Calculated properties

VFe₈ [I4/mmm] was studied in r2SCAN meta-GGA, where its logarithmic derivative of the magnetic moment with respect to volume equals 0.90 and its bulk modulus −V(∂P/∂V) equals 160 GPa. BaCaSn₃ [Cmce] was studied in r2SCAN meta-GGA, where its shear modulus equals 21.3 GPa, its elastic modulus (E) equals 52.8 GPa, its lateral contraction ratio ν equals 0.24, its ρ_calc equals 5.34 g/cm^3, its bulk modulus −V(∂P/∂V) equals 33.5 GPa and its Ranganathan–Ostoja-Starzewski anisotropy index equals 0.10. Within r2SCAN meta-GGA, Pd₅Cu₄Ag [P4/mmm] is found to have a Pd 4d PDOS at EF (states/eV/Pd atom) of 0.52, a Cu 3d PDOS at EF (states/eV/Cu atom) of 0.45 and an Ag 4d PDOS at EF (states/eV/Ag atom) of 0.082. Within r2SCAN+rVV10 shifted to the HSE06 gap, FrCuMgSe₂ [Cmme] is found to have a long-wavelength refractive index of 2.13, an electronic part of the relative permittivity (εel) of 4.55, a refractive index at 589 nm of 2.22, a long-wavelength refractive-index anisotropy of 0.044, a refractive-index anisotropy at 589 nm of 0.054 and a constringence of 17. La₂PtCuZn₄ [Amm2] was studied in r2SCAN meta-GGA, where its color coordinate L* equals 81, its color coordinate a* equals -2, its yellowness (b*) equals 3 and its chroma C* equals 3. ZrNiPtAl [F4̄3m] was studied in r2SCAN meta-GGA, where its volume per atom equals 15.5 A^3/atom. Within r2SCAN+rVV10, Cs2InP [Amm2] is found to have an electron effective mass me* along the a direction of 0.50 m₀, a conduction-band effective mass along c of 2.0 m₀ and an electron m* (∥ b) of 2.1 m₀. Within r2SCAN+rVV10, C6H4BrNO [P21/c] is found to have a dNN(C–H) of 1.08 Å, a dNN(C–O) of 1.21 Å, a dNN(C–N) of 1.31 Å and a dNN(C–Br) of 1.92 Å. Within r2SCAN meta-GGA, lithium thulium oxide [Pnma] is found to have a dNN(Li–O) of 1.90 Å and a dNN(Tm–O) of 2.16 Å. Within r2SCAN meta-GGA, BaSrSn [Pnma] is found to have a conduction-band density-of-states effective mass of 0.28 m₀, an effective density of states in the conduction band at 300 K of 3.7e+18 cm⁻³, a CB1–CB2 separation of 0.59 eV, a mh of 0.28 m₀, a valence band DOS mass of 0.53 m₀ and an effective density of states in the valence band at 300 K of 9.6e+18 cm⁻³. Pr(SO4)(OH) [P21/c] was studied in r2SCAN meta-GGA, where its dNN(H–O) equals 0.97 Å, its dNN(S–O) equals 1.46 Å and its dNN(Pr–O) equals 2.42 Å. Ba3Cu3Ga8 [Immm] was studied in r2SCAN meta-GGA, where its density of states at the Fermi level equals 0.26 per eV per atom.